First-principles data

| crystal | space group | functional | electron density of states mass [m_e] | effective density of conduction states at 300 K [per cm³] | distance to the next conduction band [eV] | hole mass [m_e] | hole density of states mass [m_e] | effective density of valence states at 300 K [per cm³] |
|---|---|---|---|---|---|---|---|---|
| K₂HfSeS₂ | Cmcm | r2SCAN+rVV10 | 1.2 | 3.1e+19 | 1.08 | 0.91 | 1.4 | 4.2e+19 |
| Ba3Ti4Nb4O21 | C2/c | r2SCAN | 0.80 | 1.8e+19 | 0.39 | 4.3 | 4.2 | 2.2e+20 |
| Ca₂ZnAsP | Cmc2₁ | r2SCAN | 0.55 | 1e+19 | 0.96 | 0.48 | 0.56 | 1e+19 |
| double perovskite Sr₂MgUO₆ | - | r2SCAN | 43 | 7.2e+21 | 0.00 | 5.9 | 12 | 9.9e+20 |
| NH₄B₃H₈ | Cmcm | r2SCAN+rVV10 | 1.5 | 4.8e+19 | 0.00 | 2.3 | 4.4 | 2.3e+20 |
| Mg₂In₂SeS₄ | P3̄m1 | r2SCAN+rVV10 | 0.21 | 2.3e+18 | 0.68 | 1.6 | 3.3 | 1.5e+20 |
| thallium tribromide | R3̄ | r2SCAN+rVV10 | 0.39 | 6.1e+18 | 0.51 | 2.2 | 11 | 8.8e+20 |
| TmScGe₂O₇ | C2 | r2SCAN | 0.47 | 8.1e+18 | 0.78 | 3.0 | 5.1 | 2.9e+20 |
| Na₂Mg₂WO₆ | C2/m | r2SCAN | 3.4 | 1.6e+20 | 0.31 | 4.8 | 4.9 | 2.7e+20 |
| lutetium orthoaluminate | P6₃/mmc | r2SCAN | 0.39 | 6.1e+18 | 0.93 | 1.3 | 2.1 | 7.4e+19 |
| BaTe₂O₆ | Cmcm | r2SCAN | 1.2 | 3.3e+19 | 1.46 | 2.5 | 5.6 | 3.4e+20 |
| SrCoIO₆ | P312 | r2SCAN | 6.1 | 3.7e+20 | 0.36 | 14 | 21 | 2.4e+21 |